Computed values

When Co<sub>5</sub>Gd in #191 is calculated with r2SCAN, the gadolinium site moment is -7.30 μB.
When Ni<sub>4</sub>PdPt<sub>5</sub> in #47 is calculated with r2SCAN, the palladium site moment is 0.25 μB.
We ran r2SCAN on Na<sub>2</sub>O<sub>6</sub>OsRb<sub>3</sub> in #12 and found that its osmium site moment is 0.42 μB.
We ran r²SCAN+U on CoNpO<sub>6</sub>Pt in #163 and found that its cobalt site moment is 2.61 μB, its neptunium site moment is 1.17 μB and its oxygen site moment is -0.03 μB.
When Na<sub>2</sub>O<sub>6</sub>OsRu in #14 is calculated with r2SCAN, the ruthenium site moment is 1.16 μB and the osmium site moment is -0.96 μB.
When Co<sub>2</sub>PdPt<sub>2</sub> in #12 is calculated with r2SCAN, the cobalt site moment is 2.22 μB, the palladium site moment is 0.27 μB and the platinum site moment is 0.40 μB.
When Ba2CuSn2F14 in C2/c is calculated with r2SCAN, the copper site moment is 0.74 μB.
We ran r2SCAN on Ni2PtZn in I4/mmm and found that its nickel site moment is 0.62 μB and its platinum site moment is 0.24 μB.
When La<sub>2</sub>Si<sub>2</sub>Y in #127 is calculated with r2SCAN, the lanthanum site moment is 0.05 μB and the yttrium site moment is 0.18 μB.
We ran r²SCAN+rVV10 on Ce<sub>2</sub>Na<sub>2</sub>Se<sub>6</sub>U in #12 and found that its uranium site moment is 2.00 μB.
We ran r²SCAN+U on Cs₂KCeCl₆ in Fm3̄m and found that its cerium site moment is 0.99 μB.
We ran r2SCAN on CoFe<sub>2</sub>Si in #71 and found that its iron site moment is 2.60 μB, its cobalt site moment is 1.45 μB and its silicon site moment is -0.08 μB.
We ran r2SCAN on NiRh<sub>2</sub>Sn in #139 and found that its rhodium site moment is 0.32 μB and its nickel site moment is 0.97 μB.
We ran r²SCAN+U+rVV10 on K6FeBr8 in I4/mmm and found that its iron site moment is 3.69 μB.
We ran r2SCAN on Ni<sub>4</sub>Pd<sub>5</sub>Pt<sub>2</sub> in #12 and found that its platinum site moment is 0.38 μB.
When MgNiIr2B in P4/mmm is calculated with r2SCAN, the nickel site moment is 0.59 μB and the iridium site moment is 0.18 μB.